Simulation summary

When BaCuAuP [P4/nmm] is calculated with DFT-r2SCAN, the CIELAB lightness L* is 64, the colour parameter a* is 11, the color parameter b* is 1 and the colour coordinate C* (CIELAB) is 11.
When α-ThNi2P2 is calculated with DFT-r2SCAN, the CIELAB lightness L* is 72, the colour parameter a* is -1, the color parameter b* is -2 and the colour coordinate C* (CIELAB) is 2.
We ran DFT-r2SCAN on Ti4Rh5Zn [P4/mmm] and found that its CIELAB lightness L* is 73, its colour parameter a* is -1, its color parameter b* is -4 and its colour coordinate C* (CIELAB) is 4.
We ran DFT-r2SCAN on ScCoAl4 [Pmma] and found that its CIELAB lightness L* is 79, its colour parameter a* is 4, its color parameter b* is 2 and its colour coordinate C* (CIELAB) is 4.
When Er5Pt2Bi [I4/mcm] is calculated with DFT-r2SCAN, the CIELAB lightness L* is 73, the colour parameter a* is 6, the color parameter b* is 7 and the colour coordinate C* (CIELAB) is 9.
When TiPd2Au2 [P21/m] is calculated with DFT-r2SCAN, the CIELAB lightness L* is 80, the colour parameter a* is 0.00, the color parameter b* is -7 and the colour coordinate C* (CIELAB) is 7.
We ran DFT-r2SCAN on MgRhCu2 [I-4m2] and found that its CIELAB lightness L* is 79, its colour parameter a* is 2, its color parameter b* is -1 and its colour coordinate C* (CIELAB) is 2.
When MoBe22 [Fd-3m] is calculated with DFT-r2SCAN, the CIELAB lightness L* is 81, the colour parameter a* is -2, the color parameter b* is 8 and the colour coordinate C* (CIELAB) is 8.